Calculated properties

CHGNet 0.3.0 (machine-learned potential) gives ScNiBi in No. 216 (same cell size and shape as ScNiSb) a shear modulus (Hill average) of 21.72 GPa, a Young's modulus (Hill average) of 61.00 GPa, an elastic constant C11 of 154.2 GPa, an elastic constant C12 of 82.49 GPa, an elastic constant C44 of 15.33 GPa and a Poisson's ratio (Hill average) of 0.404.
LDA gives AlB₂N₃ in No. 42 a volume of 9.7 Å³ per atom.
PBE0@PBE gives K₃TaO₈ in No. 121 ((001)-plane biaxial strain: -0.8%) a calculated smallest direct gap of 6.481 eV.
LDA+U predicts that NaGdO2 in I41/amd has a net moment of 1.75 μB per atom.